Simulation summary

DFT (r2SCAN) predicts that Ti3SnO8 (P2) has a hole eff. mass (directional harmonic avg.) of 1.731 mₑ.